monoclinic UKCs2Se4 in P2/m by r2SCAN+rVV10 shifted to the HSE06 gap => refractive index n at 53° from [100] (λ = 589 nm) 2.26, index of refraction at 589 nm for light polarized 36° from the c-axis 2.49, refractive index along the b axis at 589 nm 2.64
orthorhombic PaI2Br2 in Cmmm by r2SCAN+rVV10 => first-neighbor distance r(Pa–Br) 2.69 Å, first-neighbor distance r(Pa–I) 3.09 Å
rhombohedral Pu2ThC2 in R-3m by DFT-r2SCAN => magnitude of the spin contribution to the plutonium magnetic moment in the presence of SOC 4.13 μB, magnitude of the spin contribution to the carbon magnetic moment in the presence of SOC 0.17 μB
orthorhombic AuMg4Sr in Pmma by DFT-r2SCAN => width of the hyperbolic frequency range 0.00 eV, absorptive part ε2 of the interband dielectric function averaged from 800 to 2500 nm 37
triclinic BiN9 in P-1 by DFT-HSE06 => theoretical minimum vertical gap between the valence and conduction bands 3.06 eV, theoretical energy gap including spin-orbit interaction 2.46 eV, theoretical smallest same-k valence-to-conduction gap with SOC 2.51 eV
tetragonal Ir8Mn in I4/mmm by DFT-r2SCAN => elastic modulus c11 635 GPa, elastic modulus c12 134 GPa, elastic modulus c13 223 GPa, elastic modulus c33 550 GPa, elastic modulus c44 249 GPa, elastic modulus c66 163 GPa
rhombohedral Y3O3Te in R-3 by DFT-r2SCAN => electron count per formula unit in the interstitial region 0.12
monoclinic Zr2SbSe6 in C2/m by r2SCAN+rVV10 => first-neighbor distance r(Zr–Se) 2.67 Å, first-neighbor distance r(Sb–Se) 2.75 Å